DFT results

Q: What does r2SCAN+rVV10 give for a free-standing (-111) film of 3 cation layers cut from monoclinic (P21/c) HfO2 (with 4 H2O taken up on each face per 44 Å² cell) (remark: not checked against measurements; some molecules are loosely bound and turn easily; sensitive to the arrangement of H; the k-mesh can miss a band edge)?
A: The average ionization potential of the two surfaces is 5.56 eV and the EA (average of both surfaces) is 0.71 eV.

Task: estimate the rev-vdW-DF2 result for the reaction Ni(Me-amd)2* → Ni(Me-amd)* + Me-amd* on Ni(111) (Me-amd: N,N'-dimethylacetamidinate) (remark: the barrier may be too low, as DFT didn't follow the whole path).
Answer: length of the breaking Ni-N bond in the transition state 2.97 Å, TS imaginary mode frequency with a frozen slab (absolute value) 51 cm⁻¹, net Bader charge of the adsorbate at the transition state -0.58 e and zero-point energy contribution to the forward activation barrier -0.06 eV

Task: estimate the hybrid DFT (HSE06) result for N on O's site next to interstitial H in alpha-quartz SiO2 in P3221 (net spin 1 μB at charge -1 and 0 μB at charge -2, in a metastable form at charge -2) (remark: one charge is never the lowest (negative U); the pair isn't bound at some charges; such values missed their lab check).
Answer: Franck–Condon energy EFC in final charge state -1, from the ground-state geometry of initial charge state -2 2.37 eV

Q: What does DFT (r2SCAN) give for Hᵢ in 2H-WS₂ (net magnetization 1 μB (q = 0), 0 μB (q = -1)) (remark: from an extrapolated curve; such barriers missed their lab check, and real ones can be far lower)?
A: The classical barrier for electron capture at charge state 0 (configuration-coordinate diagram) is 0.02 eV.

Q: What does r2SCAN+rVV10 give for AlN(101̄0) (one OH per top Al, one H per top N) after HCl adsorption of 6.5 nm⁻² (0.93 nm² supercell) (remark: a rebuilt layer, which a real surface needn't reach; the starting surface has a lower form)?
A: The mean atoms-in-molecules (AIM) charge by Bader partitioning for added Cl with Al coordination number 1 is -0.83 e and the ⟨d(Cl–Al)⟩ for added Cl bonded to 1 Al is 2.183 Å.

Q: What does HSE06+D3(BJ) give for the H interstitial near the amorphous HfO₂/monolayer WSe₂ interface (ML WSe₂, d = 0.3 Å from interface 2, coordinated by 1 O for q = +1 and by 1 Se for q = -1) (remark: one site in one model; the defect moves or rebonds away from this site; its depth differs with its charge)?
A: The total spin magnetisation in charge state +1 is 0.00 Bohr magnetons, the H–O bond length, the shortest bond of the H atom, in charge state +1 is 0.962 Å and the IAO atomic charge of H for the defect in charge state +1 is 0.39 e.

Q: What does RPBE give for Nb on Zr's site in rock-salt ZrN in Fm-3m (remark: not checked against measurements)?
A: The principal value of the isotropic elastic dipole tensor, P (positive = expansive) is -4.1 eV.

Q: What does DFT (r2SCAN) give for a Zn atom (neighbours O at 1.88, 1.93 and 2.02 Å; nearest metal In at 2.79 Å; 2.87 Å from the defect) at an O vacancy holding one H (charge 0; as H on metal; the missing O was bonded to 2 In and 1 Zn; nearest metals Zn at 2.0 Å, In at 2.1 Å, In at 2.6 Å, Zn at 2.8 Å and Zn at 3.0 Å) in amorphous oxide of In and Zn in the atomic ratio 1:5 (remark: not checked against measurements; a learned potential made the glass; it may ionize in a larger cell; the isotropic part lacks core polarization; this form is never the stable one in HSE06)?
A: The contact hyperfine coupling to the Zn-67 nucleus is 205 MHz, the smallest-magnitude ⁶⁷Zn A-tensor principal component is 192 MHz, the principal ⁶⁷Zn hyperfine coupling constant of intermediate magnitude is 197 MHz and the principal ⁶⁷Zn hyperfine coupling constant of largest magnitude is 226 MHz.